Crystal  Symmetry  Theory  Result
orthorhombic NiGe  -  DFT-r2SCAN  ρ 8.20 g cm⁻³; formation energy with respect to competing phases -38 meV atom⁻¹; cohesive energy (E_coh) 4.53 eV atom⁻¹; Fermi-level density of states 0.29 per eV per atom
Sc2MgC  P3m1  DFT-PBEsol  magnetic moment 0.0 μ_B/atom